DFT results

the gas-phase dissociation ZnHF⁻ → ZnH + F⁻ / ωB97M-V//ωB97X-D3(BJ) (remark: not checked against measurements) / dissociation energy at 0 K: 2.18 eV
F-terminated α-Al2O3(0001) (10.2 F/nm²), reaction Al* + 3 F* + 2 Zn(C2H5)2(g) → Al vacancy + AlF(C2H5)2(g) + 2 ZnF(C2H5)(g) at a top Al atom (originally bonded to 3 F and 3 O), surface: rebuilt, cell area: 1.37 nm² / HSE06-D3(BJ)//r2SCAN+rVV10 (remark: r2SCAN+rVV10 missed its lab check on which materials etch; the starting site has a lower form; the surface has many rebuilt forms, and lower ones may exist) / overall reaction energy per atom removed: 5.85 eV
N(CH3)2-covered Al/Ni-terminated NiAl(110), A = 0.94 nm² / r2SCAN+rVV10//rev-vdW-DF2 (remark: not checked against measurements; the surface itself rearranges; at best metastable in rev-vdW-DF2; a forced packing, past saturation) / mean formation energy per adsorbate (7.5 per nm², against CH4(g), NH3(g) and H2(g)): 3.14 eV
4H-SiC, N interstitial, 4H polytype, charge 0, Cs symmetry, local vibrational mode: the 2nd highest of 4, mostly of atoms other than the defect's N / r2SCAN / share of the mode's kinetic energy (on a C 1.38 Å from the defect's N): 0.75 / share of the mode's kinetic energy (on a nearby Si, the higher in share of 2 such): 0.10 / share of the mode's kinetic energy (on a nearby Si, the lower in share of 2 such): 0.10 / share of the mode's kinetic energy (on the defect's N): 0.02
Ir self-diffusion along the Σ3 (112)[1-10] symmetric tilt grain boundary in fcc Ir / PBEsol (remark: the same calculation in r2SCAN missed its lab check) / migration barrier of the Ir vacancy (along [1-10]): 1.65 eV / migration barrier of the Ir vacancy (along [11-1]): 1.23 eV / migration barrier of the Ir self-interstitial (along [1-10]): 0.91 eV / migration barrier of the Ir self-interstitial (along [11-1]): 0.91 eV
OSG (SiCOH) with one methyl group per three Si atoms (modeled as Si30C10O55H30), one triplet O2 molecule, passing through one cell's bottleneck ring (11 Si, 11 O), centered 1.31 Å from the nearest glass atom before insertion, nearest contact O···H = 2.35 Å / transition-state theory on r2SCAN+rVV10 (remark: not checked against measurements; the glass is a bond-switching model; the search can miss sites where the gas takes an electron or reacts; uncertain by an order of magnitude or more; a real film may be far more permeable) / log10 of the permeability in mol/(m s Pa) (that cell's, dilute gas, 25 °C): -20.6 / log10 of the permeability in mol/(m s Pa) (that cell's, dilute gas, 200 °C): -18.4 / log10 of the permeability in mol/(m s Pa) (that cell's, dilute gas, 400 °C): -17.1
cyclo[CH2CH2CH2CHCH] adsorbed on Al/Rh-terminated RhAl(110) / RPBE//rev-vdW-DF2 (remark: the same calculation in rev-vdW-DF2 missed its lab check) / adsorption energy (negative if bound): -0.07 eV / formation energy (against CH4(g) and H2(g)): 5.30 eV
oxygen-deficient m-Hf0.5Zr0.5O2, S.G. P21/c, 1.56% of the oxygen sublattice vacant without charge compensation, 0 GPa, Hf16Zr16O63 quasirandom supercell, single configuration / r2SCAN+rVV10 (remark: not checked against measurements) / Hill bulk modulus: 170 GPa / Hill shear modulus: 97 GPa
the reaction Co(Me-amd)2(g) + 2 SiH3N(CH3)2(g) → CoSi2(s) + HMe-amd(g) + CH3NCNCH3(g) + 2 HN(CH3)2(g) + 1/2 C2H4(g) + 2 H2(g), HMe-amd: N,N'-dimethylacetamidine, Me-amd: N,N'-dimethylacetamidinate / optB88-vdW//rev-vdW-DF2 (remark: this method missed its lab check, putting depositions too far uphill) / electronic reaction energy: -0.37 eV / reaction free energy with each gas at 1 bar (200 °C): -2.41 eV / reaction free energy with each gas at 1 bar (300 °C): -2.82 eV / reaction free energy with each gas at 1 bar (400 °C): -3.24 eV
the reaction NH2N* → NH2* + N* on W(110) / RPBE//rev-vdW-DF2 (remark: not checked against measurements) / reaction energy (each species adsorbed separately): -1.95 eV
clean Mo(110) surface, C atom (in C2H5; bonded to 3 H and C, and to Mo of the surface) of the adsorbed product of the step ZnEt2 → ZnEt* + Et*, adsorbate coverage of 0.89 per nm² / r2SCAN ΔSCF on r2SCAN+rVV10 geometries (remark: not checked against measurements; the product may have lower forms) / core-level C 1s binding-energy shift (relative to C bonded to 3 H and C in gaseous ZnEt2, after adding the adsorbate-free surface's work function): -0.76 eV / initial-state part of the C 1s shift (relative to C bonded to 3 H and C in gaseous ZnEt2, after adding the adsorbate-free surface's work function): 2.13 eV / final-state (screening) part of the C 1s shift (relative to C bonded to 3 H and C in gaseous ZnEt2, after adding the adsorbate-free surface's work function): -2.89 eV
amorphous multicomponent oxide with In, Ga and Zn cations in a mole ratio of 1:3:2, Zn atom (bonded to 4 O; 3.99 Å from the defect) at an O vacancy (charge +2; the missing O was bonded to 1 In, 1 Ga and 1 Zn; nearest metals Zn at 2.4 Å, In at 2.9 Å, Ga at 3.2 Å, Ga at 3.3 Å and Ga at 3.4 Å) / LAK on r2SCAN geometries (remark: such values missed their lab check; a learned potential made the glass) / quadrupole coupling C_Q of ⁶⁷Zn: 37.9 MHz
amorphous multicomponent oxide with In, Ga and Zn cations in a mole ratio of 1:3:6, O atom (bonded to 1 Ga and 3 Zn; 3.97 Å from the defect) at interstitial H (charge -1; as a hydroxyl; nearest metals Ga at 2.4 Å, Zn at 2.5 Å, Zn at 2.6 Å, Zn at 2.7 Å and Ga at 2.9 Å) / r2SCAN (remark: not checked against measurements; a learned potential made the glass; metals trap two of the electrons, and in HSE06 such forms are almost never as stable as charge +1; includes a lasting rearrangement of the glass; without the cell's charged background, about 0.2 eV higher per unit of positive charge; with the core hole its sign may differ) / initial-state O 1s binding-energy shift (relative to its element's mean in the defect-free film): 0.29 eV / initial-state O 1s binding-energy shift (relative to the same atom without the defect): 0.00 eV
GaCl3 adsorbed on α-cristobalite SiO2(101) with 4.9 single silanols per nm², coverage 0.61 per nm², intact / r2SCAN+rVV10 / shortest bond from adsorbate Ga to surface O: 2.00 Å / shortest hydrogen bond (O-H···Cl, from the surface's H to the acceptor): 2.26 Å / largest change in Ga-Cl bond length on adsorption: 0.059 Å
second transition state in the aqueous oxidation of the Si-Si bond of SiF-Si at a corner of a ten-atom cage cut from silicon and capped with H, as on a (111) face (a cluster model of silicon) by H2O2, 3 further explicit waters, etchant at 1 mol/L, multistep oxidation; at this point: Si-O forms, Si-Si breaks, O-O breaks and 2 H transfers / ωB97M-V/SMD//B3LYP-D4 / Si-Si Wiberg bond order (bond to the leaving group): 0.68 / intrinsic atomic orbital charge on the central Si: 0.80 e / intrinsic atomic orbital charge on the leaving Si: 0.14 e
an isolated pair of neutral Be and W atoms, lowest electronic state found / scalar-relativistic r2SCAN / highest occupied orbital energy (1.6 Å apart): -4.77 eV / highest occupied orbital energy (1.8 Å apart): -4.29 eV / highest occupied orbital energy (2 Å apart): -4.40 eV / highest occupied orbital energy (2.2 Å apart): -4.51 eV
an NbOI2-type monolayer of NbOCl2, at +1% biaxial strain, in a form with no polar shift, on the polar form's lattice / HSE06 on r2SCAN+rVV10 geometries (remark: not checked against measurements) / energy relative to the polar form: 147.62 meV per 8-atom cell
orthorhombic LiSr2Ge3 [Fmmm], crystal structure from r²SCAN, cell edges a, b, c in order of increasing length / r2SCAN+SOC / product ρλ of resistivity and mean free path (constant mean free path, along a): 60.0 ×10⁻¹⁶ Ω m² / product ρλ of resistivity and mean free path (constant mean free path, along b): 161 ×10⁻¹⁶ Ω m² / product ρλ of resistivity and mean free path (constant mean free path, along c): 100 ×10⁻¹⁶ Ω m² / product ρλ of resistivity and mean free path (constant mean free path, from the conductivity's mean over directions): 91.2 ×10⁻¹⁶ Ω m²
oxygen vacancy occupied by two hydrogen atoms in low-density amorphous InGaZnO4 (5.24 g/cm³), site-averaged / HISS (remark: a learned potential made the glass; not checked against measurements) / lowest single-hop barrier (charge 0, H moves among the metals): 0.85 eV / lowest single-hop barrier (charge 0, from two H on metals to one H on metal and a hydroxyl): 1.91 eV / lowest single-hop barrier (charge 0, from two H on metals to H2): 1.58 eV
W in place of one Si atom 3.1 Å below the Si-terminated C54-TiSi2(111) surface, axes a < b < c / BEEF-vdW on rescaled rev-vdW-DF2 geometries (remark: the same calculation in rev-vdW-DF2 missed its lab check on pure metals; the clean surface is partly reconstructed) / substitution energy (W taken from solid W, Si returned to solid Si): 1.43 eV / segregation energy (from the like site 4.4 Å deep, negative if this site is favored): -0.53 eV
gaseous BaF2, name: barium difluoride / ωB97X-D3(BJ) / Hirshfeld charge on the Ba atom: 1.00 e / Hirshfeld charge on each F atom: -0.50 e
the gas-phase dissociative electron attachment e⁻ + P(SiH3) → P + SiH3⁻ / CCSD(T)//ωB97X-D3(BJ) (remark: not checked against measurements) / thermochemical threshold energy at 0 K: 1.16 eV
gaseous [BaI2]2 / PBE0-D3(BJ) / shortest Ba-I distance (centre to ligand): 3.136 Å / longest Ba-I distance (centre to ligand): 3.458 Å / intrinsic atomic orbital charge on the central Ba: 1.73 e / Bader charge on the central Ba: 1.53 e / distance between the two central atoms: 4.172 Å
MoSi2 [I4/mmm], free-standing 0.8 nm diameter [100] nanowire, 12 atoms per repeat, as Mo4Si8, 300 K, current along the wire / RPBE on rescaled r2SCAN geometries (remark: not checked against measurements) / ballistic conductance (Fermi level shifted by -0.2 eV): 4.17 G₀ / ballistic conductance (Fermi level shifted by -0.1 eV): 3.77 G₀ / ballistic conductance (Fermi level shifted by +0.1 eV): 3.15 G₀ / ballistic conductance (Fermi level shifted by +0.2 eV): 4.08 G₀
clean Ru(0001) surface, reaction Ru(C6H6)(chd) → C12H13Ru* + H* (by C-H scission; Ru(C6H6)(chd) = (benzene)(1,3-cyclohexadiene)ruthenium) at a full inhibitor layer of butanethiol (bound by BuSH → C4H9S* + ½ H2; 5.7 per nm²), 1.57 nm² supercell, gas pressure 10 Pa / transition-state theory on rev-vdW-DF2//r2SCAN+rVV10 (remark: not checked against measurements; a surface atom is drawn up, over an unknown barrier; from a constrained structure, not a true saddle; with estimated vibrations) / log10 of the rate constant of the reaction from the adsorbed state in s⁻¹ (250 °C): -57.7
Ruddlesden-Popper Sr2TiO4 with 2 La for Sr and 2 Al for Ti in 4 formula units, lowest arrangement found, stress-free, space group Pmma / HSE06 on r2SCAN+rVV10 geometries (remark: not checked against measurements) / calculated band gap: 4.75 eV
subsurface interstitial O under the Al(111) surface, 2.0 O atoms/nm², most stable site 2.15 to 4.3 Å deep / RPBE on rescaled rev-vdW-DF2 geometries (remark: the same calculation in rev-vdW-DF2 missed its lab check on pure metals) / absorption energy (O taken from gaseous H2O minus H2, negative if exothermic): -0.68 eV / energy relative to O on the surface: 0.90 eV
amorphous oxide of In and Zn in the atomic ratio 5:1, O atom (bonded to 3 In and 1 Zn; 3.29 Å from the defect) at an O vacancy (charge 0; the missing O was bonded to 4 In; nearest metals In at 1.8 Å, In at 2.0 Å, In at 2.8 Å, In at 2.8 Å and In at 3.7 Å) / LAK on r2SCAN geometries (remark: such values missed their lab check; a learned potential made the glass; the structure isn't a minimum in HSE06; it may ionize in a larger cell; includes a lasting rearrangement of the glass) / quadrupole coupling C_Q of ¹⁷O: 3.62 MHz
potassium–niobium neutral-atom pair in isolation, lowest electronic state found, interaction energy divided by the bare nuclear Coulomb repulsion / scalar-relativistic r2SCAN (remark: not checked against measurements) / screening function (1.2 Å apart): 0.00613 / screening function (1.3 Å apart): 0.00448 / screening function (1.4 Å apart): 0.00327 / screening function (1.5 Å apart): 0.00237 / screening function (1.6 Å apart): 0.00169 / screening function (1.8 Å apart): 0.000848
substitutional Ge atom in the top layer of Pt(111) / r2SCAN+rVV10 on rescaled rev-vdW-DF2 geometries (remark: the same calculation in rev-vdW-DF2 missed its lab check on pure metals) / substitution energy (Ge taken from solid Ge, Pt returned to solid Pt): -1.41 eV / segregation energy (from the like site 4.6 Å deep, negative if this site is favored): -0.49 eV
gas-phase dissociation InMe2(nPr)⁺ → InMe(nPr) + CH3⁺ / ωB97M-V//ωB97X-D3(BJ) (remark: not checked against measurements) / dissociation energy at 0 K: 4.91 eV
(111) surface of TiN with a full oxygen overlayer where the next nitrogen layer would lie and hydrogen on every third oxygen atom, O atom (bonded to 2 O, and to Ti of the surface) of intact adsorbed O3, adsorbate coverage of 1.08 per nm² / PBEsol ΔSCF on r2SCAN+rVV10 geometries (remark: its lab check passed, but had no case like this; an idealized termination; at best metastable, as a reacted form is lower; a bond of the surface opens) / core-level O 1s binding energy (from the Fermi level, calibrated to one measured line): 534.10 eV